Simulation summary

We ran r²SCAN+rVV10 on the reaction [C6H6N]* + WCl5 → Cl* + [C6H6N]WCl4 at a full inhibitor layer of aniline (bound by aniline + OH* → C6H6N* + H2O; 4.5 per nm²) on amorphous Al2O3 with 7.2 OH per nm² (1.11 nm² cell) (remark: one patch of a glass that a learned potential made; the slab has a lower form) and found that its net Bader charge of the reacting Al atom at the TS is 2.58 e, its net Bader charge of the reacting N atom at the TS is -1.28 e, its net Bader charge of the reacting W atom at the TS is 2.07 e and its net Bader charge of the reacting Cl atom at the TS is -0.77 e.
We ran r²SCAN+rVV10 on the reaction NH3(g) → NH2* + H* (dissociative adsorption; NH2 goes to the Al adatom and H to the N rest atom) at an adatom and the nearest rest atom (bare Al and bare N) on clean AlN(000-1)-(2×2) surface with Al adatoms (1.00 nm² cell) and found that its net Bader charge of the reacting Al atom at the saddle point is 2.44 e and its net Bader charge of the reacting H atom at the saddle point is 0.48 e.